Calculated properties

monoclinic HfO2 (space group P21/c), Mg on Hf's site next to a vacancy of O, charge -1, spin 1/2, on the O site with 3 Hf at a mean 2.08 Å, about C1 symmetry, nucleus: Hf with 7 O at 2.05 to 2.25 Å, 3.38 Å from the atom with the most spin
functional: hybrid DFT (HSE06)
remark: hardly checked against measurements for such a metal; the orbital term is left out, and may be large; the isotropic part lacks core polarization
principal ¹⁷⁷Hf hyperfine value (smallest in size): 19.3 MHz
principal ¹⁷⁷Hf hyperfine value (middle in size): 20.1 MHz
principal ¹⁷⁷Hf hyperfine value (largest in size): 21.2 MHz